Computed values

We ran DD-PBE0 on interstitial Cl in amorphous In-Ga-Zn oxide (In:Ga:Zn = 2:1:2) (at a site where it rests at charge -1 as a chloride ion, with Cl bonded to Zn at 2.36 Å, Zn at 2.46 Å, In at 2.64 Å, Fermi level at the conduction band minimum, against ½Cl2) (remark: a learned potential made the glass; not checked against measurements; one site in one model) and found that its defect formation energy, q = -1 is -0.63 eV.
We ran DFT-HSE06 on the O interstitial near the Al$_2$O$_3$/4H-SiC(0001) interface (5.0 Å into the 4H-SiC from interface 2, the C face, (000-1), of 4H-SiC against Al2O3, bonded to 1 C + 2 Si at charge +2, bonded to 3 Si at charge -2, Fermi level at the VBM of 4H-SiC, against O2 molecules) (remark: one site in one model; not checked against measurements) and found that its formation energy (q = +2) is 0.77 eV, its formation energy (q = +1) is 0.56 eV, its formation energy (q = 0) is 0.68 eV and its formation energy (q = -2) is 6.19 eV.
When OCHC(C)CHO adsorbed on Ir(100) is calculated with optB88-vdW//rev-vdW-DF2 (remark: the same calculation in rev-vdW-DF2 missed its lab check), the ΔE$_f$ (vs. CH$_4$(g), H$_2$O(g), H$_2$(g)) is 4.45 eV.
When HCO on Cl-precovered Ru(0001) (5.9 Cl/nm²) (in-plane cell area 1.02 nm²) is calculated with rev-vdW-DF2 (remark: this method missed its lab check on clean surfaces), the ΔE$_f$ (vs. CH$_4$(g), H$_2$O(g), H$_2$(g)) is 1.35 eV.